At the HSE06 level, monoclinic sodium copper gold chloride (NaCu₂AuCl₈) (P2/m) shows a theoretical band gap of 2.52 eV. At the r²SCAN level, Ta5AlSi2 (I4/mcm) shows a theoretical band gap of 0.00 eV.